First-principles data

Formula; Space group; Theory; Volume [Å^3/atom]
tetragonal AlRhCo2; P4/mmm; MACE-MPA-0 (machine-learned potential); 12.5
cubic RhRuZrMg; P-43m; r2SCAN meta-GGA; 16.1